First-principles data

near-interface H interstitial in GeO<sub>2</sub>/Ge(001), 0.1 Å into the Ge from interface 2, bonded to 1 O at charge +1, bonded to 1 O at charge -1 by r²SCAN (remark: one site in one model; one charge is only metastable; the H stays a proton, with its electrons on the stack's own atoms; the same calculation in HSE06 missed its lab check) => thermodynamic transition level ε(+1/0) relative to the Ge valence band maximum 0.65 eV, thermodynamic transition level ε(+1/-1) relative to the Ge valence band maximum 0.31 eV, thermodynamic transition level ε(0/-1) relative to the Ge valence band maximum -0.04 eV